Task: estimate the DFT (r2SCAN) result for Rb8Au3O2 in P-1.
Answer: N(E_F) with SOC 0.22 per eV per atom